Calculated properties

## rhombohedral In4AlN2As3 (R3m, No. 160)
r²SCAN+D3(BJ) results
volume: 21 Å³ per atom

## rhombohedral YSc2Al2N5 (R3m, No. 160), ε_biax = +0.75% in the (10-10) plane
MACE-MPA-0+D3(BJ) (machine-learned potential) results
energy relative to the unstrained cell: 1.560 meV/atom
mean in-plane stress, positive in tension: 3.071 GPa